formula & case & method & remark & energy relative to the polar o-phase (Pca2_1) film [meV per formula unit] \\
\hline
Ti-substituted Hf$_{0.5}$Zr$_{0.5}$O$_{2}$ with the tetragonal P42/nmc structure and an Ti cation fraction of 6.25% & on a (111) polar-phase template at -2% epitaxial strain, in its own energetically favored orientation, one Hf$_{15}$Zr$_{15}$Ti$_{2}$O$_{64}$ quasirandom configuration & DFT-r2SCAN & the same calculation in r2SCAN+rVV10 missed its lab check; the tetragonal cell is distorted, and is tetragonal only on average & -2.0 \\
Ca-substituted polar orthorhombic HfO$_{2}$ with Ca on 3.12% of cation sites and 1.56% of the O sites vacant to compensate it & on a (111) polar-phase template at -2% epitaxial strain, in its own energetically favored orientation, one Hf$_{31}$CaO$_{63}$ quasirandom configuration & DFT-r2SCAN & not checked against measurements & 0.0 \\